Compound	Symmetry	Case	Theory	Result	measured
FeAl2Ge	No. 107	-	r2SCAN	E_form 0.02 eV atom⁻¹	-
zircon-type LuPO4	I41/amd	-	r2SCAN	ε∞ (r2SCAN) 3.17	-
Rb3Y2(AsO4)3	No. 5	-	r2SCAN	average volume per atom 15.7 Å³/atom	-
Co2B (dicobalt boride)	No. 70	-	r2SCAN	E_form -0.18 eV atom⁻¹	-
ZnGa2HfS6	No. 162	-	r2SCAN+rVV10	average volume per atom 18.6 Å³/atom	-
CuMg2NiO4	No. 74	-	HSE06	calculated band-gap energy 3.15 eV	-
Y2MgTe4	No. 74	no spin	r2SCAN+rVV10	density 5.32 g/cc; cohesive energy Ec 4.39 eV atom⁻¹	-
KNaW2O6	No. 123	-	r2SCAN	E_form -2.31 eV atom⁻¹	-
Sm4EuNi3C	No. 59	-	r2SCAN	E_form -0.24 eV atom⁻¹	-
ThN (thorium mononitride)	No. 187	-	r2SCAN	compression modulus 154 GPa	ThN (NaCl-type, Fm-3m): bulk modulus = 175 GPa (synchrotron XRD)
Cr3Th4N8	I4/mmm	(101) surface	PBEsol	specific surface energy 1.76 J m⁻²	-
TiP3N6	P21	-	r2SCAN+rVV10	E_form -0.68 eV atom⁻¹	-